Relaxed structures from a DFT study of the reaction S (adatom) + Si (top layer) → S (top layer) + Si (adatom) (incorporation of an adatom) on clean Si(001)-2×1, strained by −3.0% in its plane

They can include metastable forms and reference structures, such as a clean host or a free molecule. Learned potentials proposed many of the starting structures, and made any amorphous part.

A slab (H32SSi112), relaxed in r2SCAN+rVV10 with the first 64 atoms held:
145
Lattice="14.9135 0 0 0 14.9135 0 0 0 25" pbc="T T F"
H 1.864 0.753 6
H 5.593 0.753 6
H 9.321 0.753 6
H 13.049 0.753 6
H 1.864 2.975 6
H 5.593 2.975 6
H 9.321 2.975 6
H 13.049 2.975 6
H 1.864 4.482 6
H 5.593 4.482 6
H 9.321 4.482 6
H 13.049 4.482 6
H 1.864 6.704 6
H 5.593 6.704 6
H 9.321 6.704 6
H 13.049 6.704 6
H 1.864 8.21 6
H 5.593 8.21 6
H 9.321 8.21 6
H 13.049 8.21 6
H 1.864 10.432 6
H 5.593 10.432 6
H 9.321 10.432 6
H 13.049 10.432 6
H 1.864 11.938 6
H 5.593 11.938 6
H 9.321 11.938 6
H 13.049 11.938 6
H 1.864 14.16 6
H 5.593 14.16 6
H 9.321 14.16 6
H 13.049 14.16 6
Si 1.864 1.864 6.993
Si 5.593 1.864 6.993
Si 9.321 1.864 6.993
Si 13.049 1.864 6.993
Si 1.864 5.593 6.993
Si 5.593 5.593 6.993
Si 9.321 5.593 6.993
Si 13.049 5.593 6.993
Si 1.864 9.321 6.993
Si 5.593 9.321 6.993
Si 9.321 9.321 6.993
Si 13.049 9.321 6.993
Si 1.864 13.049 6.993
Si 5.593 13.049 6.993
Si 9.321 13.049 6.993
Si 13.049 13.049 6.993
Si 0 1.864 8.38
Si 3.728 1.864 8.38
Si 7.457 1.864 8.38
Si 11.185 1.864 8.38
Si 0 5.593 8.38
Si 3.728 5.593 8.38
Si 7.457 5.593 8.38
Si 11.185 5.593 8.38
Si 0 9.321 8.38
Si 3.728 9.321 8.38
Si 7.457 9.321 8.38
Si 11.185 9.321 8.38
Si 0 13.049 8.38
Si 3.728 13.049 8.38
Si 7.457 13.049 8.38
Si 11.185 13.049 8.38
Si 3.729 3.742 9.748
Si 7.451 0.002 9.77
Si 7.412 3.73 9.77
Si 11.208 3.729 9.763
Si 14.854 3.73 9.767
Si 11.243 7.448 9.766
Si 3.779 7.456 9.765
Si 7.425 7.451 9.762
Si 14.894 7.458 9.76
Si 3.767 11.189 9.783
Si 7.409 11.186 9.786
Si 11.192 11.19 9.781
Si 14.852 11.183 9.772
Si 3.781 14.905 9.756
Si 11.248 14.911 9.772
Si 14.904 14.911 9.761
Si 1.892 0 11.066
Si 1.841 3.729 11.067
Si 9.315 3.698 11.081
Si 9.333 7.424 11.052
Si 1.879 7.463 11.064
Si 1.847 11.19 11.063
Si 9.298 11.201 11.115
Si 9.353 14.88 11.085
Si 13.023 3.728 11.241
Si 5.55 3.779 11.198
Si 5.606 7.473 11.239
Si 13.078 7.46 11.235
Si 13.017 11.177 11.248
Si 5.61 14.888 11.214
Si 13.091 14.895 11.234
Si 5.59 11.211 11.283
Si 9.41 1.837 12.444
Si 1.892 1.865 12.429
Si 1.849 5.598 12.425
Si 9.299 5.56 12.437
Si 1.858 9.326 12.427
Si 9.327 9.28 12.399
Si 1.868 13.051 12.434
Si 5.522 1.89 12.538
Si 9.291 13.059 12.507
Si 13.093 1.851 12.645
Si 5.556 5.618 12.68
Si 13.047 5.602 12.662
Si 5.583 9.318 12.688
Si 13.025 9.306 12.679
Si 13.044 13.038 12.678
Si 5.632 13.082 12.734
Si 7.485 1.942 13.744
Si 7.592 9.374 13.91
Si 11.191 1.658 13.99
Si 3.679 1.758 13.98
Si 0.112 1.967 13.962
Si 0.076 5.466 13.979
Si 7.535 5.57 13.955
Si 3.613 5.732 13.986
Si 11.083 5.728 13.957
Si 3.628 9.213 13.985
Si 11.057 9.168 13.971
Si 0.072 9.435 13.97
Si 0.084 12.925 13.978
Si 3.647 13.185 13.983
Si 11.108 13.171 14.001
Si 7.569 13.083 14.1
Si 2.749 3.729 14.714
Si 10.368 3.675 14.653
Si 0.971 7.454 14.72
Si 2.738 11.205 14.725
Si 10.207 11.178 14.71
Si 1.008 14.899 14.717
S 7.98 7.461 15.107
Si 8.358 0.151 15.225
Si 8.11 3.676 15.293
Si 8.01 11.139 15.434
Si 3.216 0.018 15.516
Si 0.541 3.711 15.505
Si 10.394 7.439 15.513
Si 3.169 7.472 15.527
Si 0.531 11.179 15.509
Si 10.731 14.897 15.564
Si 6.864 1.759 16.052

A slab (H32SSi112), relaxed in r2SCAN+rVV10 with the first 64 atoms held:
145
Lattice="14.9135 0 0 0 14.9135 0 0 0 25" pbc="T T F"
H 1.864 0.753 6
H 5.593 0.753 6
H 9.321 0.753 6
H 13.049 0.753 6
H 1.864 2.975 6
H 5.593 2.975 6
H 9.321 2.975 6
H 13.049 2.975 6
H 1.864 4.482 6
H 5.593 4.482 6
H 9.321 4.482 6
H 13.049 4.482 6
H 1.864 6.704 6
H 5.593 6.704 6
H 9.321 6.704 6
H 13.049 6.704 6
H 1.864 8.21 6
H 5.593 8.21 6
H 9.321 8.21 6
H 13.049 8.21 6
H 1.864 10.432 6
H 5.593 10.432 6
H 9.321 10.432 6
H 13.049 10.432 6
H 1.864 11.938 6
H 5.593 11.938 6
H 9.321 11.938 6
H 13.049 11.938 6
H 1.864 14.16 6
H 5.593 14.16 6
H 9.321 14.16 6
H 13.049 14.16 6
Si 1.864 1.864 6.993
Si 5.593 1.864 6.993
Si 9.321 1.864 6.993
Si 13.049 1.864 6.993
Si 1.864 5.593 6.993
Si 5.593 5.593 6.993
Si 9.321 5.593 6.993
Si 13.049 5.593 6.993
Si 1.864 9.321 6.993
Si 5.593 9.321 6.993
Si 9.321 9.321 6.993
Si 13.049 9.321 6.993
Si 1.864 13.049 6.993
Si 5.593 13.049 6.993
Si 9.321 13.049 6.993
Si 13.049 13.049 6.993
Si 0 1.864 8.38
Si 3.728 1.864 8.38
Si 7.457 1.864 8.38
Si 11.185 1.864 8.38
Si 0 5.593 8.38
Si 3.728 5.593 8.38
Si 7.457 5.593 8.38
Si 11.185 5.593 8.38
Si 0 9.321 8.38
Si 3.728 9.321 8.38
Si 7.457 9.321 8.38
Si 11.185 9.321 8.38
Si 0 13.049 8.38
Si 3.728 13.049 8.38
Si 7.457 13.049 8.38
Si 11.185 13.049 8.38
Si 7.438 0 9.768
Si 11.238 -0.001 9.776
Si 14.889 -0.001 9.771
Si 3.756 3.728 9.77
Si 7.414 3.733 9.781
Si 11.212 3.727 9.767
Si 14.849 3.732 9.775
Si 3.769 7.453 9.755
Si 7.426 7.452 9.755
Si 11.257 7.457 9.753
Si 14.897 7.453 9.759
Si 3.747 11.185 9.77
Si 7.394 11.19 9.767
Si 11.207 11.188 9.765
Si 14.849 11.188 9.77
Si 3.798 14.909 9.778
Si 9.346 7.461 11.02
Si 1.888 0 11.063
Si 9.333 0.001 11.076
Si 1.845 3.725 11.063
Si 9.322 3.737 11.085
Si 1.88 7.457 11.067
Si 1.839 11.184 11.066
Si 9.297 11.221 11.056
Si 5.595 7.435 11.212
Si 13.082 7.447 11.228
Si 13.07 0 11.257
Si 5.578 3.717 11.255
Si 13.015 3.742 11.263
Si 5.569 11.18 11.252
Si 13.018 11.193 11.252
Si 5.635 14.892 11.265
Si 9.303 9.329 12.341
Si 1.868 1.862 12.43
Si 9.329 1.869 12.436
Si 1.862 5.59 12.425
Si 9.366 5.629 12.416
Si 1.844 9.32 12.433
Si 1.87 13.049 12.427
Si 9.349 13.059 12.458
Si 5.538 9.283 12.64
Si 13.04 9.302 12.643
Si 5.603 1.85 12.687
Si 13.046 1.872 12.683
Si 5.583 5.597 12.673
Si 13.023 5.617 12.699
Si 5.62 13.021 12.715
Si 13.032 13.054 12.702
Si 7.541 9.272 13.831
Si 7.599 5.521 13.883
Si 11.036 9.3 13.852
Si 3.646 1.737 13.982
Si 11.096 1.782 13.99
Si 0.088 1.982 13.98
Si 7.559 1.967 13.984
Si 0.081 5.475 13.971
Si 3.634 5.707 13.982
Si 11.075 5.788 14.042
Si 3.619 9.188 13.985
Si 0.058 9.437 13.978
Si 0.089 12.934 13.975
Si 7.595 12.89 14.025
Si 3.645 13.159 13.983
Si 11.072 13.185 14.021
Si 0.993 0 14.726
Si 2.74 3.719 14.722
Si 10.202 3.778 14.734
Si 0.974 7.459 14.72
Si 2.732 11.178 14.724
Si 8.49 14.891 14.786
S 7.96 7.432 15.051
Si 10.593 11.181 15.112
Si 10.292 7.645 15.434
Si 8.029 10.968 15.371
Si 10.697 0.037 15.547
Si 0.535 3.731 15.511
Si 7.988 3.794 15.457
Si 3.174 7.448 15.524
Si 0.526 11.184 15.509
Si 3.197 14.906 15.519
Si 9.637 9.941 16.822
